Task: estimate the a collision-limit estimate on ωB97M(2)//PBE0-D3(BJ) with Lindemann falloff result for the gas-phase reaction CH3C(CH2)CCH → CH2C(CH2)CCH + H (remark: not checked against measurements).
Answer: upper-limit log10 k (k in s⁻¹) at 300 °C with 100 Pa of N₂ as bath gas -18.0

Q: What does hybrid DFT (HSE06) give for the O-site F dopant in a-InGaZnO₄ (O site with d(O–Zn) = 1.97 Å and d(O–In) = 2.06, 2.20, 2.21 Å in the defect-free cell) (remark: a learned potential made the glass; not checked against measurements; one site in one model; the ion has left its site, so it's more like an interstitial near a neutral vacancy)?
A: The (+1/−1) thermodynamic transition level below the conduction band edge is 0.02 eV.

Task: estimate the LAK ΔSCF on r2SCAN geometries result for an In atom (neighbours O at 2.14, 2.14, 2.15, 2.20, 2.24 and 2.41 Å; nearest metal In at 3.34 Å) in In₂O₃ (amorphous) (undefected host, quenched structure no. 4) (remark: not checked against measurements; a learned potential made the glass).
Answer: In 3d binding energy relative to the average for indium in the defect-free film -0.14 eV

Task: estimate the a collision-limit estimate on CCSD(T)//PBE0-D3(BJ) result for the gas-phase reaction LaBr2 → LaBr + Br (remark: not checked against measurements; a ground state's spin is unsure).
Answer: log10 of an upper bound on the high-pressure rate constant in s⁻¹ at 200 °C -31.9, log10 of an upper bound on the high-pressure rate constant in s⁻¹ at 300 °C -23.7 and log10 of an upper bound on the high-pressure rate constant in s⁻¹ at 400 °C -17.9